tetragonal SnHf2 (I4/mmm, tetragonal)
functional: PBEsol
theoretical band gap: 0.00 eV

orthorhombic ZnSrBaAs2 (Cmc2_1, orthorhombic), Sb-for-Zn substitution (SbZn), 1-in-6 replacement
functional: r²SCAN
length of lattice vector a: 4.474 Å
unit-cell edge length b: 17.62 Å
c: 7.500 Å
per-atom volume change ΔV/V0: 2.341 %

hexagonal AlAg2 (P-62m, hexagonal), neutral vacant Al site (VAl) (site 1 of 2), Al-rich limit, 27-atom supercell
functional: PET-OMAD-S (machine-learned potential)
E_form: 0.87 eV

SnPS3, Tl substituting for Sn in a sheet, 25% Tl
functional: SCAN
net spin magnetic moment per cell: 1 μB
max. atomic spin moment ms: 0.223 μB

monoclinic Pt2La3Si4 (C2/m, monoclinic)
functional: PBEsol
formation energy per atom: -1.06 eV/atom

(10-10) trigonal SrBa surface (P-3m1, trigonal), 11.0 Å thin film
functional: HSE06
workfunction: 2.37 eV

Fe2CoNi (Pmmm), (110) surface, 8.1 Å film
functional: vdW-DF2
remark: doubtful: it includes the strain energy of another functional's geometry
specific surface energy: 1.74 J m-2

cubic FeRuZrSc (F-43m, cubic), Hf-for-Zr substitution (HfZr), 1-in-8 replacement
functional: r²SCAN
substitution energy: -0.18 eV

(11-20) trigonal Zn7AuPt2 surface (P3m1, trigonal), 4.3 Å thin film
functional: vdW-DF3-opt1
theoretical band gap: 0.00 eV

hexagonal GaMg2 (P-62m, hexagonal), Cd-for-Mg substitution (CdMg) (next to 6 Ga and 6 Mg), 1-in-24 replacement
functional: r²SCAN
length of lattice vector a: 5.472 Å
c: 4.626 Å
mean dopant–neighbour distance over the 12 closest atoms: 3.094 Å
per-atom volume change ΔV/V0: 0.226 %

Mn5Si3-type Ti5Si3
functional: LDA
DOS within ~0.4 eV of EF: 0.726 states/eV per atom

SnSTe (Imma), neutral Sn vacancy (6-fold site), 36-atom cell
functional: r2SCAN+rVV10
DOS within ~0.4 eV of EF: 0.193 states/eV per atom

(110) tetragonal Al3AuRu2 surface (P4/mmm, tetragonal), 10.9 Å thin film
functional: MS0
DOS within ~0.2 eV of EF: 0.288 states/eV per atom

trigonal ZrSiC2 (P3m1, trigonal)
functional: PBEsol
length of lattice vector a: 3.305 Å
c: 22.27 Å

TaMo2ReSe8 (Pmm2), neutral Mo vacancy (site 1 of 2), 24-atom cell
functional: r2SCAN+rVV10
DOS within ~0.4 eV of EF: 0.366 states/eV per atom
spin polarization P close to the Fermi level: 0.90 %
max. atomic spin moment ms: 0.339 μB

Cr2CoTe4, (001) surface slab, ~12 Å thick, indexed on the ordered crystal's axes
functional: MVS
DOS within ~0.2 eV of EF: 0.473 states/eV per atom
spin polarization P close to the Fermi level: 44.38 %
max. atomic spin moment ms: 3.678 μB

trigonal OsCrTlO6 (P312, trigonal)
functional: PBEsol
bulk modulus B: 46 GPa

orthorhombic NaH3O2 (Pbca, orthorhombic), neutral vacant H site (VH) (site 3 of 3), 48-site supercell
functional: LC-ωPBE
remark: doubtful: differences from other cells or methods may come from unequal k-meshes, smearings or other settings
max. atomic spin moment ms: 0.319 μB

UPt3 (P63/mmc), (10-10) surface, 9.8 Å film
functional: optB86b-vdW+SOC
remark: doubtful: it includes the strain energy of another functional's geometry
specific surface energy: 1.95 J m-2

rhombohedral InZn2AgSc4 (R-3m, rhombohedral), Hg-for-Zn substitution (HgZn), 1-in-8 replacement
functional: r²SCAN
length of lattice vector a: 4.843 Å
c: 23.72 Å
mean dopant–neighbour distance over the 14 closest atoms: 3.199 Å
per-atom volume change ΔV/V0: 0.871 %

cubic Ge3P4 (P-43m, cubic), neutral Cu at an interstitial site (Cu_{i}), Ge-rich limit, 28-atom supercell
functional: PBEsol
remark: doubtful
E_form: -0.74 eV

tetragonal Au3Hf2 (I4/mmm, tetragonal)
functional: HSE06
DOS within ~0.2 eV of EF: 0.423 states/eV per atom

Ba2SeTe (R-3m)
functional: r2SCAN+SOC
remark: doubtful: it includes the strain energy of another functional's geometry
formation energy per atom: -2.24 eV/atom

trigonal CuBaTeO6 (P312, trigonal)
functional: PBEsol
C33: 113.2 GPa
C44: 34.10 GPa
νH: 0.336
longitudinal wave velocity of the polycrystalline aggregate: 5.025 km s⁻¹
speed of sound (shear waves, polycrystal): 2.499 km s⁻¹
ΘD (elastic): 341.7 K

(100) monoclinic Cu9Ca2Sr surface (C2/m, monoclinic), 12.6 Å thin film
functional: PBEsol
specific surface energy: 1.04 J m-2

monoclinic PdGeSe4 (P2/m, monoclinic), nanosheet, 2L
functional: HSE06+D3(BJ)
theoretical band gap: 0.71 eV

Ni2ZrGe2 (P4/nmm)
functional: r2SCAN+SOC
DOS within ~0.4 eV of EF: 0.502 states/eV per atom

MgAg2GeO4 (I-4)
functional: r²SCAN
formation energy per atom: -1.48 eV/atom

monoclinic Ga2CdSe2Te2 (C2, monoclinic), As-for-Te substitution (AsTe), 1-in-10 replacement
functional: r2SCAN+D4
net spin magnetic moment per cell: 1 μB
max. atomic spin moment ms: 0.415 μB

trigonal In2PAs (P3m1, trigonal), Te-for-P substitution (TeP) (site 3 of 4), 1-in-12 replacement
functional: optB88-vdW
remark: doubtful: it includes the strain energy of another functional's geometry
substitution energy: 0.46 eV

triclinic Bi5Sn2Sr4 (P-1, triclinic), neutral vacant Bi site (VBi) (site 3 of 3), 33-site supercell
functional: LDA
DOS within ~0.4 eV of EF: 0.444 states/eV per atom

tetragonal SnCuPdPt (I-4m2, tetragonal), Co-for-Pt substitution (CoPt), 1-in-8 replacement
functional: optPBE-vdW
remark: doubtful: it includes the strain energy of another functional's geometry
substitution energy: 0.92 eV